DFT results

Within GGA-PBEsol, tetragonal Y:ZrO2 (space group P42/nmc) with 6.25% Y on the cation sublattice, 1.56% compensating vacancies on the O sublattice and sequential dopant filling of adjacent cation layers perpendicular to the polar phase's c axis (unstrained Zr30Y2O63 supercell) is found to have a smallest of the three pseudocubic lattice parameters of 5.083 Å, an intermediate pseudocubic lattice constant of 5.088 Å and a maximum pseudocubic lattice parameter of 5.162 Å.
tetragonal P42/nmc Hf0.5Zr0.5O2 with Be substituting 3.12% of the cation sites and charge-compensating vacancies on 1.56% of the O sites (lattice-matched to the polar phase's (111) plane under +2% biaxial strain, own minimum-energy orientation, cation disorder from a single Zr16Hf15BeO63 SQS) was studied in LDA (remark: not checked against measurements; the tetragonal cell is distorted, and is tetragonal only on average), where its smallest of the three pseudocubic lattice parameters equals 5.032 Å, its intermediate pseudocubic lattice constant equals 5.082 Å and its maximum pseudocubic lattice parameter equals 5.133 Å.
Within GGA-PBEsol, tetragonal P42/nmc HfO2 with Mg substituting 3.12% of the cation sites and charge-compensating vacancies on 1.56% of the O sites (lattice-matched to the polar phase's (111) plane under 0% biaxial strain, own minimum-energy orientation, cation disorder from a single Hf31MgO63 SQS) (remark: not checked against measurements; the tetragonal cell is distorted, and is tetragonal only on average) is found to have a smallest of the three pseudocubic lattice parameters of 5.045 Å, an intermediate pseudocubic lattice constant of 5.089 Å and a maximum pseudocubic lattice parameter of 5.148 Å.
Within LDA, O-deficient, Dy-doped monoclinic Hf0.5Zr0.5O2 (P21/c), 6.25% of cation sites holding Dy and 1.56% of O sites empty for charge neutrality (fully relaxed, single Hf15Zr15Dy2O63 SQS) (remark: not checked against measurements) is found to have a smallest of the three pseudocubic lattice parameters of 5.103 Å, an intermediate pseudocubic lattice constant of 5.166 Å and a maximum pseudocubic lattice parameter of 5.257 Å.
antipolar orthorhombic (Pbca) HfO2 with Lu on 3.12% of the cation sites and Nb on 3.12% of the cation sites (stress-free, one quasi-random Hf30LuNbO64 cell) was studied in r²SCAN (remark: not checked against measurements), where its smallest of the three pseudocubic lattice parameters equals 5.008 Å, its intermediate pseudocubic lattice constant equals 5.065 Å and its maximum pseudocubic lattice parameter equals 5.231 Å.
Within LDA, Ti-doped t-Hf0.5Zr0.5O2 (P42/nmc, 6.25% Ti on cation sites) (lattice-matched to the polar phase's (111) plane under +3% biaxial strain, own minimum-energy orientation, cation disorder from a single Hf15Zr15Ti2O64 SQS) (remark: not checked against measurements; the tetragonal cell is distorted, and is tetragonal only on average) is found to have a smallest of the three pseudocubic lattice parameters of 5.040 Å, an intermediate pseudocubic lattice constant of 5.060 Å and a maximum pseudocubic lattice parameter of 5.187 Å.
Ca:HfO2, monoclinic P21/c, with Ca on 3.12% of cation sites, compensating V_O on 1.56% and uncompensated V_O on 1.56% of O sites (fully relaxed, single Hf31CaO62 SQS) was studied in GGA-PBEsol (remark: not checked against measurements), where its smallest of the three pseudocubic lattice parameters equals 5.104 Å, its intermediate pseudocubic lattice constant equals 5.178 Å and its maximum pseudocubic lattice parameter equals 5.277 Å.
Within GGA-PBEsol, Hf0.5Zr0.5O2 with the monoclinic P21/c structure and 6.25% cationic substitution by Si (lattice-matched to the polar phase's (001) plane under +2% biaxial strain, own minimum-energy orientation, cation disorder from a single Hf15Zr15Si2O64 SQS) (remark: not checked against measurements) is found to have a smallest of the three pseudocubic lattice parameters of 5.103 Å, an intermediate pseudocubic lattice constant of 5.118 Å and a maximum pseudocubic lattice parameter of 5.388 Å.
samarium-doped Hf0.5Zr0.5O2, antipolar orthorhombic phase (Pbca), 18.8% of cation sites doped, 4.69% of oxygen sites vacant as compensation (fully relaxed, single Hf13Zr13Sm6O61 SQS) was studied in r²SCAN (remark: not checked against measurements; the antipolar phase is strongly distorted), where its smallest of the three pseudocubic lattice parameters equals 5.134 Å, its intermediate pseudocubic lattice constant equals 5.178 Å and its maximum pseudocubic lattice parameter equals 5.261 Å.
antipolar orthorhombic (Pbca) Hf0.5Zr0.5O2 with Ga on 6.25% of the cation sites and compensating vacancies on 1.56% of the O sites (clamped to the polar phase's (001) plane at +1% biaxial strain, in its own lowest orientation, one quasi-random Hf15Zr15Ga2O63 cell) was studied in r²SCAN (remark: not checked against measurements), where its smallest of the three pseudocubic lattice parameters equals 4.978 Å, its intermediate pseudocubic lattice constant equals 5.089 Å and its maximum pseudocubic lattice parameter equals 5.316 Å.
Within LDA, antipolar Hf0.5Zr0.5O2 (orthorhombic, Pbca, No. 61) with cation-site occupancies of 6.25% Y and 3.12% Ce and a compensating O-site vacancy fraction of 1.56% (fully relaxed, single Zr15Hf14Y2CeO63 SQS) is found to have a smallest of the three pseudocubic lattice parameters of 5.002 Å, an intermediate pseudocubic lattice constant of 5.056 Å and a maximum pseudocubic lattice parameter of 5.206 Å.
Within GGA-PBEsol, Ge-doped t-ZrO2 (P42/nmc, 6.25% Ge on cation sites) (lattice-matched to the polar phase's (001) plane under -1% biaxial strain, own minimum-energy orientation, cation disorder from a single Zr30Ge2O64 SQS) (remark: not checked against measurements) is found to have a smallest of the three pseudocubic lattice parameters of 4.982 Å, an intermediate pseudocubic lattice constant of 5.081 Å and a maximum pseudocubic lattice parameter of 5.226 Å.